Task: estimate the r²SCAN on r²SCAN+rVV10 geometries result for a Si atom (in SiH2; bonded to 2 H, and to O and Al of the surface) of reacted SiH2 (turned into H3OSi (with OH from the slab, on Al)) on amorphous Al2O3 with 7.2 OH per nm² (coverage 0.90 per nm²) (remark: one small patch, and a learned potential made the glass; the surface is metastable, as it has a lower form; other products may be lower).
Answer: Bader charge of Si (ground state) 1.48 e, Bader charge of Si (with the core hole, counting its charge) 1.21 e and adsorbate's gain of Bader electrons with the core hole (which overstates the charge transfer) 0.41